Calculated properties

fluorinated monoclinic ZrO2(-111), with 18.0 F per nm², etch step *ZrF4 + HCl(g) → *ZrF4-Cl + H (on 1 O) (HCl splitting its H-Cl bond), at a site with one Zr that starts bonded to O at 1.97, O at 1.99, O at 2.24, F at 2.02, F at 2.07, F at 2.16 and F at 2.36 Å, 1.33 nm² cell by r²SCAN+rVV10 (remark: the saddle may be that of another motion; the surface is metastable, as it has a lower form; so low a frequency is only rough) -> lower bound on the transition state's imaginary frequency 48 cm-1
H/Si(100)-(2×1) with H-Si-Si-H dimers, etch step (*O)(*Si)(*SiH)SiF + HF(g) + H2O(g) → (*O)(*SiH)SiF2 + *SiH + H2O(g) (HF breaking the Si-Si back bond, with H2O as the proton's relay; O inserted in one of its back bonds), 1.18 nm² surface cell by r²SCAN+rVV10 (remark: the saddle covers only a later part of the step; so low a frequency is only rough) -> lower bound on the transition state's imaginary frequency 70 cm-1